DFT results

Formula, Symmetry, Method, Remark, Lattice-mediated part of the Pockels coefficient r33 [pm/V], Lattice-mediated part of the Pockels coefficient r11 [pm/V], Lattice-mediated part of the Pockels coefficient r31 [pm/V], Lattice-mediated part of the Pockels coefficient r42 [pm/V], Lattice-mediated part of the Pockels coefficient r23 [pm/V], Lattice-mediated part of the Pockels coefficient r51 [pm/V]
monoclinic Cu2SiS3, Cc, DFT-r2SCAN, signs depend on the cell's orientation, -0.03, -0.10, -1.60, 0.64, 0.03, 0.68